* amorphous SiO2 with a methylated surface, used as a model of SiOCH, having 2.8 Si-CH3 and 1.4 OH per square nanometer, reaction O-H* + Ru(tmm)(CO)3 → O-Ru(CO)3(tmm·H)* (Ru(tmm)(CO)3 = tricarbonyl(trimethylenemethane)ruthenium) at a full inhibitor layer of acetic acid (bound by AcOH + OH* → C2H3O2* + H2O; 0.7 per nm²), cell footprint 1.45 nm², gas pressure set to 10 Pa: transition-state theory on optB88-vdW//r2SCAN+rVV10 (remark: not checked against measurements; one patch of a glass that a learned potential made; the product can fall back, so it assumes a further step that takes 1 s; the slab may have a lower form; with estimated vibrations) log10 of the net turnover frequency in s⁻¹ at 150 °C, neglecting competing reactions -25.7, log10 of the net turnover frequency in s⁻¹ at 250 °C, neglecting competing reactions -23.4, log10 of the net turnover frequency in s⁻¹ at 350 °C, neglecting competing reactions -21.9
* bare Ru(0001), reaction Ru(tmm)(CO)3 → C7H5O3Ru* + H* (by C-H scission; Ru(tmm)(CO)3 = tricarbonyl(trimethylenemethane)ruthenium) at a full inhibitor layer of butylamine (bound by BuNH2 → C4H10N* + ½ H2; 2.5 per nm²), 1.57 nm² cell, gas at 10 Pa: transition-state theory on rev-vdW-DF2//r2SCAN+rVV10 (remark: not checked against measurements; assumes that the H is carried off; the inhibitors move aside, over an unknown barrier; with estimated vibrations) log10 of the net turnover frequency in s⁻¹ at 150 °C, neglecting competing reactions -0.4, log10 of the net turnover frequency in s⁻¹ at 250 °C, neglecting competing reactions -0.6, log10 of the net turnover frequency in s⁻¹ at 350 °C, neglecting competing reactions -0.6
* amorphous HfO2 surface bearing 6.7 OH groups per nm², reaction O-H* + MoO2Cl2 → O-MoO2Cl* + HCl at a full inhibitor layer of trimethoxy(propyl)silane (bound by Si(nPr)(OMe)3 + H* → SiC5H13O2* + CH4O; 2.5 per nm²), less one molecule per cell,, cell footprint 1.19 nm², gas pressure set to 10 Pa: transition-state theory on optB88-vdW//r2SCAN+rVV10 (remark: not checked against measurements; an unconfirmed saddle; one patch of a glass that a learned potential made; the separated products may be too high; with estimated vibrations) log10 of the net turnover frequency in s⁻¹ at 250 °C, neglecting competing reactions 4.2, log10 of the net turnover frequency in s⁻¹ at 400 °C, neglecting competing reactions 4.2, log10 of the net turnover frequency in s⁻¹ at 550 °C, neglecting competing reactions 4.1
* TiN (100), bare, reaction SiH3(NSi2H6) → SiH3* + NSi2H6*, cell footprint 1.16 nm², gas pressure set to 10 Pa: transition-state theory on optB88-vdW//r2SCAN+rVV10 (remark: r2SCAN+rVV10 missed its lab check on sticking probabilities; from a constrained structure, not a true saddle; the product can fall back, so it assumes a further step that takes 1 s; the product isn't quite the equation's; with estimated vibrations) log10 of the net turnover frequency in s⁻¹ at 150 °C, neglecting competing reactions 0.6, log10 of the net turnover frequency in s⁻¹ at 250 °C, neglecting competing reactions -1.0, log10 of the net turnover frequency in s⁻¹ at 350 °C, neglecting competing reactions -3.4, log10 of the net turnover frequency in s⁻¹ at 450 °C, neglecting competing reactions -5.1
* bare W(110) surface, reaction Hf(MeCp)2Me(OMe) → Hf(MeCp)2(OMe)* + Me* (Hf(MeCp)2Me(OMe) = methoxo(methyl)bis(methylcyclopentadienyl)hafnium) at a full inhibitor layer of trimethoxy(propyl)silane (bound by Si(nPr)(OMe)3 → SiC5H13O2* + CH2O* + ½ H2; 2.0 per nm²), less one molecule per cell,, cell footprint 1.48 nm², gas pressure set to 10 Pa: transition-state theory on optB88-vdW//r2SCAN+rVV10 (remark: not checked against measurements; from a constrained structure, not a true saddle; other bonds change too; the product can fall back, so it assumes a further step that takes 1 s; the reference layer relaxed to a lower form; with estimated vibrations) log10 of the net turnover frequency in s⁻¹ at 150 °C, neglecting competing reactions -3.7, log10 of the net turnover frequency in s⁻¹ at 250 °C, neglecting competing reactions -3.8, log10 of the net turnover frequency in s⁻¹ at 350 °C, neglecting competing reactions -5.9
* amorphous Al2O3 surface bearing 7.2 OH groups per nm², reaction [C2H5S2]* + MoO2Cl2 → Cl* + [C2H5S2]MoO2Cl at a full inhibitor layer of 1,2-ethanedithiol (bound by ethanedithiol + OH* → C2H5S2* + H2O; 2.7 per nm²), less one molecule per cell,, cell footprint 1.11 nm², gas pressure set to 10 Pa: transition-state theory on HSE06-D3(BJ)//r2SCAN+rVV10 (remark: not checked against measurements; one patch of a glass that a learned potential made; the slab has a lower form; with estimated vibrations) log10 of the net turnover frequency in s⁻¹ at 250 °C, neglecting competing reactions 4.2, log10 of the net turnover frequency in s⁻¹ at 400 °C, neglecting competing reactions 4.1, log10 of the net turnover frequency in s⁻¹ at 550 °C, neglecting competing reactions 3.5
* amorphous Si3N4 with 4.3 NH2 and 4.3 NH per nm², reaction N-H* + SiMe2(NMe2)2 → N-SiMe2(NMe2)* + HNMe2 (SiMe2(NMe2)2 = bis(dimethylamino)dimethylsilane), 1.16 nm² cell, gas at 10 Pa: transition-state theory on HSE06-D3(BJ)//r2SCAN+rVV10 (remark: r2SCAN+rVV10 missed its lab check on sticking probabilities; its edge-sharing tetrahedra may be unusually reactive; one patch of a glass that a learned potential made; the slab has a lower form) log10 of the net turnover frequency in s⁻¹ at 150 °C, neglecting competing reactions -11.1, log10 of the net turnover frequency in s⁻¹ at 250 °C, neglecting competing reactions -9.6, log10 of the net turnover frequency in s⁻¹ at 350 °C, neglecting competing reactions -8.5, log10 of the net turnover frequency in s⁻¹ at 450 °C, neglecting competing reactions -7.7